DFT results

GW (G0W0 from PBEsol) predicts that monoclinic ZnCdHg4Se2Te4 [C2] has a computed band gap of 1.87 eV.
When unstrained HgI2 (alpha, tetragonal) is measured, the band gap is 2.13 eV. HISS predicts that monoclinic mercuric iodide [C2/m] (at the lattice parameters of CdI2) has a computed band gap of 2.08 eV.